aqueous cleavage of the Si-O bond of Si(OSiH3)2(SiH3)-OSiH3 (a cluster model of silicon's native oxide) by acid hydrolysis with H3O⁺, associative pathway, 3 additional explicit waters, etchant concentration 1 mol/L by ωB97M-V/C-PCM//B3LYP-D4 (remark: this method missed its lab check; the change with temperature is unreliable; probably too high, as the hydronium must stay beside the bond) -> log10 of the Eyring rate constant per bond (s⁻¹) at 80 °C and 1 M etchant -3.2, log10 of the Eyring rate constant per bond (s⁻¹) at 160 °C and 1 M etchant -2.2
reaction of [BF$_{3}$-OH]⁻ with HF in water that breaks the B-O bond of the anion, adduct-free direct pathway, 1 M etchant, 3 added explicit waters by DLPNO-CCSD(T)/CBS//B3LYP-D4 plus ωB97M-V/SMD solvation (remark: this method missed its lab check; the change with temperature is unreliable) -> log10 of the Eyring rate constant per bond (s⁻¹) at 80 °C and 1 M etchant -3.8
aqueous Si-O scission with HF as the etching species (Si(OH)$_{3}$-OSiF$_{3}$ cluster for SiO$_{2}$), associative pathway, 3 additional explicit waters, etchant concentration 1 mol/L by ωB97M-V/C-PCM//B3LYP-D4 (remark: this method missed its lab check; the change with temperature is unreliable) -> log10 of the Eyring rate constant per bond (s⁻¹) at 80 °C and 1 M etchant 3.7
SiF$_{3}$-NHSiH$_{3}$ + HF reaction in water (Si–N bond breaking, silicon nitride cluster model), associative pathway, 3 additional explicit waters, etchant concentration 1 mol/L by LC-ωPBE-D3(BJ)/SMD//B3LYP-D4 (remark: this method missed its lab check; the change with temperature is unreliable; ωB97M-V's Si-N barriers are far below those from measured etch rates) -> log10 of the Eyring rate constant per bond (s⁻¹) at 80 °C and 1 M etchant 5.9
OH⁻-induced splitting of the Si–N bond of the water-solvated silicon nitride cluster Si(NH$_{2}$)$_{2}$F-NHSiH$_{3}$, associative pathway, 2 additional explicit waters, etchant concentration 1 mol/L by DLPNO-CCSD(T)/CBS//B3LYP-D4 plus ωB97M-V/SMD solvation (remark: this method missed its lab check; the change with temperature is unreliable; ωB97M-V's Si-N barriers are far below those from measured etch rates) -> log10 of the Eyring rate constant per bond (s⁻¹) at 80 °C and 1 M etchant 3.5
the aqueous cleavage of the Si-O bond of Si(OPO(OH)2)(OSiH3)2-OSiH3 (a cluster model of SiO2) by water, 3 further explicit waters, in pure water, associative path by r2SCAN-D4/SMD//B3LYP-D4 (remark: this method missed its lab check; the change with temperature is unreliable) -> log10(k$_{Eyring}$/s⁻¹) per bond at 80 °C in pure water 2.4, log10(k$_{Eyring}$/s⁻¹) per bond at 160 °C in pure water 4.1
SiH(OH)$_{2}$–OSiH$_{3}$ + F⁻ reaction in water (Si–O cleavage, cluster model of HSQ), associative pathway, 3 additional explicit waters, etchant concentration 1 mol/L by DLPNO-CCSD(T)/CBS//B3LYP-D4 plus ωB97M-V/SMD solvation (remark: this method missed its lab check; the change with temperature is unreliable) -> log10 of the Eyring rate constant per bond (s⁻¹) at 80 °C and 1 M etchant 2.9
aqueous cleavage of the Si-Si bond of SiH2(OH)-SiH2BH3⁻ (a cluster model of boron-doped silicon) by HF2⁻, associative pathway, 3 additional explicit waters, etchant concentration 1 mol/L by LC-ωPBE-D3(BJ)/SMD//B3LYP-D4 (remark: this method missed its lab check; the change with temperature is unreliable; continuum solvation is poor at so high a charge) -> log10 of the Eyring rate constant per bond (s⁻¹) at 80 °C and 1 M etchant -10.3
water attack on cluster-modeled SiGe (Ge(SiH$_{3}$)$_{2}$F-SiH$_{3}$) with Ge-Si bond rupture in aqueous solution, pure water, 3 explicit water molecules added, via the associative pathway by LC-ωPBE-D3(BJ)/SMD//B3LYP-D4 (remark: this method missed its lab check; the change with temperature is unreliable; ωB97M-V's barriers for Ge and SiGe are far above those from measured etch rates) -> log10(k$_{Eyring}$/s⁻¹) per bond at 80 °C in pure water -14.0, log10(k$_{Eyring}$/s⁻¹) per bond at 160 °C in pure water -10.5
Si–O scission (cluster: Si(CH$_{3}$)$_{2}$(OH)-OSiH$_{3}$, model for: low-k OSG, etchant: H$_{3}$PO$_{4}$, solvent: water), adduct-free direct pathway, 1 M etchant, 3 added explicit waters by PBE0-D3(BJ)/SMD//B3LYP-D4 (remark: this method missed its lab check; the change with temperature is unreliable) -> log10 of the Eyring rate constant per bond (s⁻¹) at 80 °C and 1 M etchant -2.7, log10 of the Eyring rate constant per bond (s⁻¹) at 160 °C and 1 M etchant -1.9
aqueous oxidation of the Si-H bond of Si(SiH3)(NH2)(OH)-H (a cluster model of silicon with nitrogen) by peracetic acid, 3 extra explicit H2O, [etchant] = 1 M, multistep oxidation pathway by r2SCAN-D4/SMD//B3LYP-D4 (remark: this method missed its lab check; the change with temperature is unreliable; probably overstates the barrier, as another protonated group would leave first) -> log10 of the Eyring rate constant per bond (s⁻¹) at 80 °C and 1 M etchant 7.1
Si(OH)F$_{2}$–OSi(OH)$_{3}$ + H$_{3}$O⁺(aq) (Si–O acid hydrolysis, SiO$_{2}$ cluster model), associative pathway, 3 additional explicit waters, etchant concentration 1 mol/L by r2SCAN-D4/SMD//B3LYP-D4 (remark: this method missed its lab check; the change with temperature is unreliable; probably too high, as the hydronium must stay beside the bond) -> log10 of the Eyring rate constant per bond (s⁻¹) at 80 °C and 1 M etchant 1.5, log10 of the Eyring rate constant per bond (s⁻¹) at 160 °C and 1 M etchant 1.5